Computed values

rhombohedral ordered Al$_{0.25}$Ga$_{0.75}$Sb$_{0.25}$As$_{0.75}$ [R3m, #160] by GFN1-xTB (tight binding) → longitudinal sound velocity v$_{l}$ (polycrystalline) 4.282 km s⁻¹, polycrystalline shear wave velocity 2.200 km s⁻¹, Debye temperature Θ$_{D}$ from the average sound velocity 252.2 K
ε-Ag3Sn [Pmmn] by DFT-LDA (remark: doubtful: it includes the strain energy of another functional's geometry) → formation energy per atom -0.03 eV/atom [experimental value: formation enthalpy = -16.8 kJ/mol (298 K)]
monoclinic ScSb$_{3}$Se$_{2}$Te$_{4}$ [Pm, #6], atomically thin sheet, 2L by rev-vdW-DF2 (remark: doubtful) → valence band maximum below the vacuum level 5.59 eV
ZrOs2 [P63/mmc], Hf substituting for Zr, 1 in 12 by r2SCAN+SOC → density of electronic states g(E) within roughly 0.4 eV on either side of the Fermi level 0.840 states/eV per atom
WZ AlAs(10$\bar{1}$0) surface, film thickness 10.4 Å by HSE06@PBE → calculated band gap 2.23 eV [experimental value: bulk AlAs (phase not stated): band gap = 2.22 eV (77 K, indirect)]
trigonal ordered Mg$_{0.5}$Cd$_{0.25}$Zn$_{0.25}$O [P3m1, #156], neutral Zn-site vacancy (V$_{\mathrm{Zn}}$), 32-atom supercell, referenced to the pure elements by MACE-MPA-0 (machine-learned potential) → formation energy E$_{f}$ 4.68 eV
orthorhombic Si$_{3}$Ge$_{2}$Sn(010) surface [Imm2, #44], 6.0 Å film with H-terminated surfaces by DFT (PBEsol) → film thickness t between the outermost non-hydrogen atom centers 4.120 angstrom, shortest distance between non-H atoms 2.380 angstrom
CdI2-type MgI$_{2}$, atomically thin sheet, 1L by DFT-LDA → valence band maximum below the vacuum level 6.46 eV
rhombohedral Ge$_{2}$SiC(11$\bar{2}$0) surface [R3m, #160], film thickness 5.3 Å by rSCAN → workfunction 4.70 eV
orthorhombic TiCoCuAl(110) surface [Pmm2, #25], film thickness 4.4 Å by DFT-LDA (remark: doubtful: it includes the strain energy of another functional's geometry) → surface energy 1.85 J/m^2
trigonal ScLuAl$_{2}$O$_{6}$ [P$\bar{3}$m1, #164], substitutional N impurity at the O site (N$_{\mathrm{O}}$) (site 1 of 3), 1 in every 18 substituted by DFT (PBE) → substitution energy E$_{sub}$ 5.78 eV
NbAl$_{3}$, (100) thin film, approx. thickness 8 Å, Ga instead of the outermost Al by DFT (PBE) → density of electronic states g(E) within roughly 0.2 eV on either side of the Fermi level 0.651 states/eV per atom
tetragonal ordered Ga$_{0.8}$Al$_{0.2}$N [I$\bar{4}$, #82] by PET-MAD-S 1.6 (machine-learned potential) → formation energy per atom -0.87 eV/atom
rhombohedral Al$_{2}$NP [R3m, #160] by PET-OMAD-S (machine-learned potential) → formation energy per atom -0.69 eV/atom
orthorhombic ordered HgSe$_{0.5}$Te$_{0.5}$(010) surface [Pmc2$_{1}$, #26], film thickness 7.7 Å by hybrid DFT (HSE06) → calculated E$_{g}$^dir 1.074 eV
monoclinic Nb$_{2}$W$_{3}$(110) surface [C2/m, #12], film thickness 4.3 Å by AM05 (remark: doubtful: it includes the strain energy of another functional's geometry) → surface energy 3.50 J/m^2
rhombohedral PdNiSi$_{4}$ [R$\bar{3}$m, #166], neutral interstitial C atom (C$_{\mathrm{i}}$), 24-atom supercell, referenced to the pure elements by optB88-vdW (remark: doubtful: it includes the strain energy of another functional's geometry) → formation energy E$_{f}$ 2.54 eV
CsCl-type CsI(110) surface [Pm$\bar{3}$m, #221], film thickness 13.2 Å by DFT (PBE) → calculated band gap 3.36 eV [experimental value: bulk CsI (B2 (CsCl-type), Pm-3m): band gap = 6.3 eV]
hexagonal TiO(10$\bar{1}$0) surface [P$\bar{6}$2m, #189], film thickness 15.6 Å by PET-OMat-S (machine-learned potential) → surface energy 1.53 J/m^2
TiMoN [I41md], (110) surface, 4.4 Å film by r2SCAN+D3(BJ) → surface energy 3.34 J/m^2
chalcopyrite Ga$_{0.5}$Al$_{0.5}$P(110) surface, film thickness 3.9 Å by DFT (PBEsol) → electron affinity (EA) 3.86 eV
Cs$_{2}$NF, (100) thin film, ca. 7 Å thick, in the ordered crystal's own setting, outermost Cs sites occupied by Na by DFT (r2SCAN) (remark: doubtful: the reference from which the result counts may be unsound) → workfunction 1.31 eV
TaNbPN [P1] by PET-MAD-S 1.6 (machine-learned potential) → formation energy per atom -0.85 eV/atom
CsCl-type VMn(110) surface, film thickness 4.0 Å by PET-OMAD-S (machine-learned potential) → surface energy 2.99 J/m^2
trigonal ordered Cd$_{0.5}$Zn$_{0.5}$Te(11$\bar{2}$0) surface [P3m1, #156], film thickness 6.6 Å by DFT (r2SCAN) → surface energy 0.25 J/m^2
rhombohedral Ta$_{2}$Nb$_{2}$C$_{3}$(11$\bar{2}$0) surface [R3m, #160], film thickness 7.8 Å by DFT (r2SCAN) (remark: doubtful: it includes the strain energy of another functional's geometry) → surface energy 3.48 J/m^2
rhombohedral PbSnTe$_{2}$(11$\bar{2}$0) surface [R$\bar{3}$m, #166], film thickness 8.9 Å by HSE06@PBE → electron affinity (EA) 3.71 eV
orthorhombic TaPt$_{3}$(100) surface [Pmmn, #59], film thickness 6.8 Å by DFT (r2SCAN) → density of electronic states g(E) within roughly 0.2 eV on either side of the Fermi level 0.364 states/eV per atom
AuCuSb2 [P-3m1], (10-10) surface, 7.5 Å film by DFT (PBEsol) → calculated band gap 0.00 eV
monoclinic ordered Hg$_{0.5}$Zn$_{0.5}$Se$_{0.5}$Te$_{0.5}$ [P2, #3], neutral Te-site vacancy (V$_{\mathrm{Te}}$) (next to 1 Hg and 3 Zn), calculated in a cell of 24 atoms by DFT (PBEsol) → average outward relaxation of the first-neighbor shell around the defect 0.386 angstrom, maximum change in position of a host atom 1.476 angstrom
Hf4ZrC2N3 [Imm2], (010) surface, 6.9 Å film by DFT (PBE) → workfunction 2.62 eV
monoclinic SiGeN$_{2}$O(100) surface [P2$_{1}$, #4], film thickness 4.8 Å by SevenNet-0+D3(BJ) (machine-learned potential) → surface energy 1.80 J/m^2